DFT results

Formula; Case; Method; Remark; Adsorption energy of the reactant in the initial state, negative when bound [eV]; Product energy with respect to the separated reactants [eV]
amorphous SiO2 with 4.1×10¹⁴ F atoms/cm²; etch step (*O)3SiF + H(g) → (*O)2SiHF + *O• (H• breaking the Si-O back bond, from the Si side), site with one Si atom initially bonded to one F (1.56 Å) and three O (1.61, 1.62, 1.63 Å), 1.45 nm² surface cell; RPBE//r2SCAN+rVV10; "not checked against measurements; one patch of a glass that a learned potential made; one site of one small amorphous model; the surface is metastable, as it has a lower form"; 0.18; 0.51